DFT results

Crystal & Symmetry & System & Functional & Remark & Result \\
\hline
Li2SO & P63mc & - & DFT-LDA & - & lattice parameter a 3.545 angstrom; lattice parameter c 8.365 angstrom; ρ 2.259 g/cm³; mean NN distance 1.994 angstrom \\
BaPbCrNbO6 & F-43m, #216 & - & GGA-PBEsol & - & V/N 12.5 Å^3/atom \\
Hf2Zr4CS5 & P3m1, #156 & - & SevenNet-0 (machine-learned potential) & doubtful: it relaxed to a cell whose proportions differ from the given one's by over 8% & V/N 16.9 Å^3/atom \\
VNbO4 & Cmmm, #65 & alternating spin-up and spin-down (010) planes & GGA-PBEsol & - & ρ 5.339 g/cm³; mean NN distance 1.972 angstrom \\